{"compound": "La2SiBr2", "space_group": "C2/m, monoclinic", "method": "MACE-MPA-0+D3(BJ) (machine-learned potential)", "cell volume per atom [A^3/atom]": 34}